Calculated properties

formula & space group & case & functional & quadrupole coupling eQVzz/h of ¹¹⁵In [MHz] & net spin on the atom (in its Voronoi cell) [electrons] \\
\hline
bixbyite In$_2$O$_3$ & Ia-3 & Hf-on-In substitution adjacent to a Mg-on-In substitution, charge +1, spin 1/2, on the In site with 6 O at a mean 2.18 Å and the In site with 6 O at a mean 2.19 Å, about C1 symmetry, nucleus: In with 6 O at 2.13 to 2.19 Å, 2.19 Å from the atom with the most spin & DD-PBE0 on HSE06 geometries & -92.2 & -0.009 \\